Computed values

When an O atom (bonded to 3 Ga and 1 Zn; 2.49 Å from the defect) at an O vacancy with one H 3.7 Å away (charge -1; as H on metal; the missing O was bonded to 1 Ga and 3 Zn; the metals nearest to the vacant site are Ga at 1.3 Å, Ga at 1.7 Å, Zn at 2.3 Å, Zn at 3.3 Å and Zn at 3.4 Å) in amorphous In-Ga-Zn-O (In:Ga:Zn = 1:3:6) is calculated with r2SCAN meta-GGA (remark: not checked against measurements; a learned potential made the glass; metals trap two of the electrons, and in HSE06 such forms are almost never as stable as charge +1; without the cell's charged background, about 0.2 eV higher per unit of positive charge; with the core hole its sign may differ), the O 1s binding energy shift in the initial-state approximation, relative to the O mean in the pristine film is 0.93 eV and the O 1s binding energy shift in the initial-state approximation, relative to the same atom without the defect is 0.05 eV.